Simulation summary

Calculations on Cu1 In1 Mg1 Y1 (space group F-43m) with TM yield a volume of 20.5 Å³/atom.